According to G₀W₀@r2SCAN, HgGa2Si6Se2 (space group P-3m1, No. 164) (start: r²SCAN) has a lowest direct r2SCAN+G0W0 bandgap of 1.85 eV and a direct QP gap minus fundamental QP gap (G_0W_0 from r2SCAN) of 0.16 eV.

According to r2SCAN+rVV10, Zn3TeS2 (space group Cmc21, No. 36) has a ρ_calc of 4.89 g/cm3, a formation energy ΔE_cp relative to the most competing phases of 35 meV/atom and a cohesive energy of 3.08 eV atom⁻¹.

According to PET-MAD, in a cluster expansion on structures that the potential relaxed and DFT didn't, the Pd-Cu-Hg compound Pd5CuHg3 (space group I4mm, No. 107) (pair: Cu Pd) has a disordering temperature from a cluster expansion fitted to a machine-learning potential of 2320 K, a fraction of antisite defects at 1000 K (ML potential cluster expansion) of 3.6 % and a cluster-expansion ordering energy based on a machine-learned interatomic potential of 67 meV/atom.

According to DFT (PBEsol), the palladium gold oxide Pd5Au2O8 (space group P41212, No. 92) has a ρ_calc of 8.98 g/cm3, a formation energy ΔE_cp relative to the most competing phases of 60 meV/atom and a DOS at E_F of 0.20 per eV per atom.

According to Boltzmann equation in r2SCAN, the iron chromium oxide Fe2Cr3O12 (space group P21/c, No. 14) (temperature: 300) (remark: without scattering by spins) has an average κ_L at 300 K (BTE, r2SCAN) of 1.11 W m-1 K-1, a lowest principal lattice thermal conductivity at 300 K from the phonon Boltzmann equation with r2SCAN force constants of 1.01 W m-1 K-1 and an anisotropy factor κ_lat(max)/κ_lat(min) at T = 300 K from the BTE with the r2SCAN meta-GGA of 1.16.

At the r2SCAN meta-GGA level, the barium ruthenium oxide BaRuO4 (space group Pnma, No. 62) shows a formation energy from the elements of -1.79 eV atom⁻¹.

At the r2SCAN meta-GGA level, the scandium zirconium molybdenum carbide Sc2ZrMo2C5 (space group R3m, No. 160) shows a ρ_calc of 6.25 g/cm3, a formation energy ΔE_cp relative to the most competing phases of 47 meV/atom, a cohesive energy of 6.83 eV atom⁻¹ and a DOS at E_F of 0.45 per eV per atom.

At the r2SCAN+rVV10, with independent particles level, the ruthenium iridium gallium germanide RuIr3GaGe3 (space group R3, No. 146) shows a film extinction coefficient at 193 nm of 2.45, a film refractive index at 193 nm of 2.79 and a thickness for OD 3 at 193 nm of 41 nm.